DFT results

| formula | case | theory | remark | Fermi contact hyperfine coupling a_iso of ¹⁷O [MHz] | anisotropic ¹⁷O hyperfine coupling constant b (A∥ = a + 2b) [MHz] | ¹⁷O NQCC [MHz] | spin density integrated over the atom's Voronoi cell [electrons] |
|---|---|---|---|---|---|---|---|
| α-quartz O2Si | F substitutional on O paired with an interstitial F atom, charge -1, spin 1/2, about C1 symmetry, nucleus: O with 2 Si at 1.60 to 1.69 Å, 3.41 Å from the atom with the most spin | DD-PBE0 on HSE06 geometries | this charge is never the stable one | -14.3 | -2.33 | -5.79 | 0.021 |